DFT results

[hybrid DFT (HSE06)] Ba3Sr3Bi2SbCl3 (space group Cm) (remark: doubtful): CBM effective mass = 0.26 m_0
[DFT (LDA)] ordered Mg0.4Cd0.6Se0.2Te0.8 (space group R3m): CBM effective mass = 0.08 m_0
[HSE06+D3(BJ)] GeAs2 (space group Pbam): CBM effective mass = 0.17 m_0
[HLE16] ordered Cs0.5Rb1.5AgP0.5As0.5 (space group Pm): CBM effective mass = 0.37 m_0
[r2SCAN+D3(BJ)] Sb2S3 (space group P21/m), sheet, 2 layers: CBM effective mass = 0.28 m_0
[DFT (r2SCAN)] tetragonal rutile SnO2: CBM effective mass = 0.21 m_0 [measured: electron mass 0.3 m_e (density-of-states)]
[HLE16] Al2Se2S (space group P1): CBM effective mass = 0.38 m_0
[DFT (PBEsol)] BeAg2SnTe4 (space group I-4): CBM effective mass = 0.18 m_0
[DFT (PBEsol)] BeHg3S4 (space group P-43m): CBM effective mass = 0.08 m_0
[DFT (PBEsol)] ordered Na0.875Li0.125O (space group C2/m): CBM effective mass = 0.81 m_0
[DFT (LDA)] BaSrNiMoO6 (space group F-43m) (remark: doubtful): CBM effective mass = 0.55 m_0
[DFT (r2SCAN)] ZrGe2O6 (space group P-31m) (remark: doubtful): CBM effective mass = 0.91 m_0
[rVV10] CaPb2Br6 (space group C2/m): CBM effective mass = 0.52 m_0
[vdW-DF-C09] Sr2HfPbO6 (space group P2_1/c): CBM effective mass = 0.49 m_0
[vdW-DF3-opt2] LiZnCl3 (space group Cmc2_1), two-dimensional crystal, 1 ML: CBM effective mass = 0.50 m_0
[MGGAC] CaMgP2Se6 (space group R3), sheet, 2 layers: CBM effective mass = 0.47 m_0